Simulation summary

Crystal & Symmetry & Case & measured & Method & Result \\
\hline
TiTaMg$_2$ & P4/mmm, #123 & - & - & HISS & theoretical energy band gap 0.00 eV \\
zinc-blende magnesium selenide & F$\bar{4}$3m, #216 & (001) biaxial strain, ε = +0.8% & - & r2SCAN & atomic volume 26.3 Å³ per atom \\
GaSeI & P21/m & - & - & r2SCAN+D3(BJ) & E$_{form}$ -0.74 eV per atom \\
CdZn2SeTe2 & I-4m2 & - & - & PBEsol & elastic constant C$_{13}$ 42.30 GPa; elastic constant C$_{33}$ 67.88 GPa; elastic constant C$_{44}$ 27.42 GPa; ν (Hill average) 0.322; isotropic aggregate V$_P$ 3.702 km s⁻¹; transverse elastic wave velocity in the polycrystal 1.896 km s⁻¹ \\
ordered Sc$_{0.5}$In$_{0.25}$Al$_{0.25}$N & P2/m, #10 & +3.6% [100] uniaxial strain & - & HSE06 & theoretical energy band gap 2.47 eV \\
Pd$_2$AgZn & Fm$\bar{3}$m, #225 & at 4 GPa & - & PET-OMAD-S (machine-learned potential) & atomic volume 14.3 Å³ per atom \\
delafossite silver aluminum oxide & R$\bar{3}$m, #166 & - & - & r2SCAN+D3(BJ) & orientationally averaged electronic relative permittivity ε$_r$,∞ 5.323; mean long-wavelength refractive index 2.307 \\
Tl$_2$ThSnS$_4$ & P2/m, #10 & - & - & DSH & theoretical energy band gap 1.64 eV \\
Y$_6$BiO$_{12}$ & R$\bar{3}$, #148 & - & - & vdW-DF2 & density of states within about 0.4 eV of the Fermi energy 0.587 states/eV per atom \\
Si3C & P3m1 & at 20 GPa & - & GFN1-xTB (tight binding) & density of states within about 0.2 eV of the Fermi energy 0.297 states/eV per atom; average Fermi velocity 7.038 10⁵ m/s \\
TiWN & P31m, #157 & - & - & PBEsol & room-temperature resistivity 35.6 uOhm cm \\
ordered Mg$_{0.4}$Cd$_{0.6}$Se & I$\bar{4}$m2, #119 & (001) biaxial strain, ε = +1% & - & PBEsol+D3 & strain energy per atom 0.599 meV per atom; average of the two in-plane principal stresses (tension taken as positive) 0.350 GPa \\
C16 Zr$_2$Ni & I4/mcm, #140 & +0.75% [110] uniaxial strain & unstrained Zr2Ni (I4/mcm): band gap 0 eV (a metal, no gap) & HSE06 & theoretical energy band gap 0.00 eV \\
Ta10NiIr & P-1 & - & - & PBEsol & B$_0$ 226 GPa \\
Ru2Rh4In5Ga & I4mm & - & - & PBEsol & lowest q = 0 optical phonon frequency ν$_{opt}$ (minus sign if imaginary) 73.79 cm-1 \\
Sr$_2$Ru & Fm$\bar{3}$m, #225 & - & - & BLYP & atomic volume 31.9 Å³ per atom \\